zinc-blende AlAs [F-43m], H interstitial (H(i)), q = -1, C2v | PBEsol at r2SCAN's lattice (remark: the cell may be too small) | mean distance from H to 2 Al neighbours (for the defect's H, 64-site cell, one k-point): 1.898 Å